crystal & space group & functional & mean interband ε″ (800–2500 nm) \\
\hline
Cu5Au7 & C2/m & r²SCAN & 22 \\